Calculated properties

Formula & Symmetry & Case & Theory & Remark & Emission linewidth at room temperature for electron capture by the 0 charge state [eV] \\
\hline
CsNaTiO$_3$ & Cmcm & point defect V$_\text{Cs}$ & r2SCAN with HSE06 band edges & further charges may be stable & 0.62 \\
Mg3ZnSe4 & P-43m & Li on Mg's site & r2SCAN+rVV10 with HSE06 band edges & further charges may be stable & 0.45 \\
anti-CdCl2-type Cs$_2$O & R-3m & point defect V$_\text{Cs}$ & r2SCAN+rVV10 with HSE06 band edges & - & 0.41 \\
Li$_2$MgBr$_4$ & Cmmm & point defect Li$_\text{Mg}$ & r2SCAN with HSE06 band edges & further charges may be stable & 0.67 \\